First-principles data

When a C–C defect pair (C_P–C_P) in indium phosphide (charge +1, spin 1/2, about Cs symmetry, nucleus: In with 1 C at 2.35 Å, 2 P at 2.61 Å and 1 In at 3.08 Å, 3.75 Å from the atom with the most spin) is calculated with PBEsol on HSE06 geometries (remark: this charge is never the stable one; the isotropic part lacks core polarization), the isotropic hyperfine coupling constant a_iso for ¹¹⁵In is 959 MHz and the b(¹¹⁵In) (A∥ = a + 2b) is 22.9 MHz. When a Be-on-In substitution in bixbyite indium oxide (charge +1, spin 1, on the In site with 6 O at a mean 2.19 Å, about C1 symmetry, nucleus: In with 6 O at 2.14 to 2.32 Å, 2.14 Å from the atom with the most spin) is calculated with DFT-HSE06 (remark: a lower, rearranged state exists; the isotropic part lacks core polarization), the isotropic hyperfine coupling constant a_iso for ¹¹⁵In is -63.2 MHz and the b(¹¹⁵In) (A∥ = a + 2b) is -1.40 MHz. When Hf on In's site next to Li on Zn's site in InGaZnO4 (P2/m) (Ga and Zn ordered in rows, charge +1, spin 1/2, on the In site with 6 O at a mean 2.19 Å, about C1 symmetry, nucleus: In with 6 O at 2.16 to 2.23 Å, 4.63 Å from the atom with the most spin) is calculated with PBEsol on HSE06 geometries (remark: the isotropic part lacks core polarization), the isotropic hyperfine coupling constant a_iso for ¹¹⁵In is -21.3 MHz and the b(¹¹⁵In) (A∥ = a + 2b) is 0.64 MHz. We ran DD-PBE0 on HSE06 geometries on an In–La defect pair (In_Hf–La_Hf) in monoclinic hafnium oxide (charge -1, spin 1/2, about C1 symmetry, nucleus: In with 6 O at 2.08 to 2.26 Å, part of the defect, 2.69 Å from the atom with the most spin) (remark: this charge is never the stable one; the isotropic part lacks core polarization) and found that its isotropic hyperfine coupling constant a_iso for ¹¹⁵In is -72.3 MHz and its b(¹¹⁵In) (A∥ = a + 2b) is -2.09 MHz.